Calculated properties

near-interface Si dangling bond backed by three O, SiO2 on Si0.5Ge0.5(001) strained to Si, 3.6 Å into the amorphous SiO2 from interface 2, total charge 0, reaction: Si-F + H2O → Si-OH + HF / r2SCAN+rVV10 (remark: one path at one site in one model; the products have a lower arrangement; not checked against measurements) / reverse barrier 0.64 eV / reaction energy (final less initial state) 0.61 eV
GaN(0001) with three Cl for every four top Ga atoms, etch step *GaCl2 + *N + HF(g) + HF(g) → *GaCl2-F + *N-H + HF(g), where F is shared with Ga and Ga (HF splitting its H-F bond over GaCl2 and N, with a second HF as the proton's relay), in-plane supercell area: 1.05 nm2 / ωB97M-V//r2SCAN+rVV10 (remark: not checked against measurements; a higher saddle may lie on the way; other bonds change too; the polar slab has an unscreened field; the product isn't quite the equation's; the saddle covers only a later part of the step; the saddle covers only part of the step) / reverse barrier (from an intermediate) 0.84 eV
bare (0001) surface of α-Al2O3, reaction BCl3 → BCl2* + Cl* (dissociative adsorption), 1.37 nm² simulation cell / ωB97M-V//r2SCAN+rVV10 (remark: r2SCAN+rVV10 missed its lab check on barriers; the product has a lower form) / reverse barrier 0.17 eV
Cl/α-cristobalite SiO2(101) at a coverage of 4.9 nm⁻², etch step (*O)3SiCl + HF(g) + H2O(g) → (*O)2SiClF + *OH + H2O(g) (HF breaking the Si-O back bond, with H2O as the proton's relay), lateral cell size: 1.63 nm² / RPBE//r2SCAN+rVV10 (remark: r2SCAN+rVV10 missed its lab check on barriers; the product is barely a minimum) / reverse barrier (from the adsorbed products) -0.02 eV
Si(100) 2×1 with both atoms of every dimer bearing one I, etch step (*Si)2(*SiI)SiI → the surface without it + SiI2(g) (SiI2 leaving, with its neighbour's I), in-plane supercell area: 1.18 nm2 / RPBE//r2SCAN+rVV10 (remark: r2SCAN+rVV10 missed its lab check on barriers; for the first to leave a perfect terrace; includes the strain of a crowded layer; the product is barely a minimum; the saddle may be that of another motion) / reverse barrier (from the adsorbed products) 0.02 eV
otherwise unpassivated InN(11-20) surface, reaction CH3* + H* → CH4(g) (recombinative desorption) at two bonded surface atoms (In-CH3 and N-H), 1.40 nm² simulation cell / r2SCAN+rVV10 (remark: this method missed its lab check on barriers; a higher saddle may lie on the way; the saddle covers only a later part of the step; the saddle covers only part of the step; the surface rearranged as it relaxed) / reverse barrier (from the adsorbed products) 0.89 eV
unpassivated RuO2(110) surface, etch step *OH + *OH → *O + H2O(g) (H2O forming from OH and a neighbouring OH; once the site has reacted with 2 HF), in-plane supercell area: 1.18 nm2 / rev-vdW-DF2//r2SCAN+rVV10 (remark: not checked against measurements; its electronic state is in doubt; other bonds change too; r2SCAN+rVV10's magnetism here may be an artefact; the initial surface may have a lower form) / reverse barrier (from the adsorbed products) 1.27 eV
Si3N4 (amorphous, surface F: 4.3 nm⁻², surface NH: 4.3 nm⁻²), etch step (*N)2(*NH)SiF + H2O(g) → (*N)2SiF(OH)···*NH2 (H2O adding across the Si-N back bond (to *NH)), at the Si initially bonded to F (1.59 Å) and three N (1.69, 1.80 and 1.84 Å), 1.16 nm² cell / RPBE//r2SCAN+rVV10 (remark: r2SCAN+rVV10 missed its lab check on barriers; its edge-sharing tetrahedra may be unusually reactive; one patch of a glass that a learned potential made; one site of one small amorphous model; other bonds change too; the surface is metastable, as it has a lower form) / reverse barrier 4.04 eV
near-interface Si dangling bond backed by three Si, HfSiO4 on Si(001), 0.6 Å into the Si from interface 1, the upper (001) face of Si against HfSiO4, total charge 0, reaction: Si• + HF → Si-F + H / HSE (remark: one path at one site in one model; the released atom ends up bonded, not free; the climb out of an intermediate well exceeds this barrier; more than one step, with one saddle converged; not checked against measurements) / reverse barrier 0.44 eV
structural model 3 of the Si(001)/SiO2 interface, Si dangling bond (backed by three Si, a centre of the Pb family) near the interface, 0.9 Å into the Si from interface 1, total charge 0, reaction: Si-H + H2O → Si-OH + H2 / r2SCAN+rVV10 (remark: one path at one site in one model; not checked against measurements) / reverse barrier 1.78 eV
bare anatase TiO2 (001) slab, etch step CF4(g) → CF3 (on 1 O and 1 Ti) + F (on 1 Ti), with the surface's Ti-O parted (CF4 breaking its C-F bond), in-plane supercell area: 1.28 nm2 / r2SCAN+rVV10 (remark: not checked against measurements; a higher saddle may lie on the way; the saddle covers only a later part of the step; the saddle covers only part of the step; the surface is metastable, as it has a lower form) / reverse barrier 4.07 eV
GaAs(100) 2×2 reconstruction with one H per surface As dimer, etch step *Ga + *AsH + HF(g) + NH3(g) → *Ga-F + *AsH-H + NH3(g) (HF splitting its H-F bond over Ga and AsH, with NH3 as the proton's relay), in-plane supercell area: 1.28 nm2 / r2SCAN+rVV10 (remark: not checked against measurements; a higher saddle may lie on the way; a lower path may exist; the saddle covers only a later part of the step; the saddle covers only part of the step) / reverse barrier (from the adsorbed products) 0.33 eV